Calculated properties

Task: estimate the PBE0 result for Cd3MgS2Te2 (Pmm2).
Answer: theoretical band-gap energy 2.44 eV

Task: estimate the DFT (r2SCAN) result for In<sub>5</sub>Ga<sub>3</sub>As<sub>5</sub>Sb<sub>3</sub> (R3m, #160) ((0001) in-plane biaxial strain of -2.4%).
Answer: unit-cell edge length a 4.226 Å, length of lattice vector c 86.42 Å, density 5.676 g/cm³, average nearest-neighbour interatomic distance 2.587 Å, shortest As nearest-neighbour distance 2.458 Å and first-shell As bond distance (max.) 2.655 Å